Computed values

NiB in P6_3/mmc, No. 194, +3% biaxial strain in the (0001) plane by GGA-PBEsol → density of states within about 0.2 eV of the Fermi energy 0.558 states/eV per atom, Fermi velocity averaged over the Fermi surface 3.680 10⁵ m/s, elastic strain energy 13.01 meV/atom, average in-plane normal stress (+ tensile, − compressive) 8.535 GPa
MnFePd3Ni3 in Amm2, +3% biaxial strain in the (001) plane by RPBE → density of states within about 0.2 eV of the Fermi energy 0.759 states/eV per atom, spin polarization ratio near the Fermi energy -54.43 %, maximum site-projected spin moment 3.796 Bohr magnetons, elastic strain energy 12.10 meV/atom, average in-plane normal stress (+ tensile, − compressive) 4.492 GPa
TlMgCa6 in R-3m, No. 166, +1.5% biaxial strain in the (0001) plane by r²SCAN → density of states within about 0.2 eV of the Fermi energy 0.676 states/eV per atom, elastic strain energy 2.312 meV/atom, average in-plane normal stress (+ tensile, − compressive) 0.807 GPa
AlGaNP in P-6m2, No. 187 by GGA-PBE (remark: doubtful) → density of states within about 0.2 eV of the Fermi energy 0.079 states/eV per atom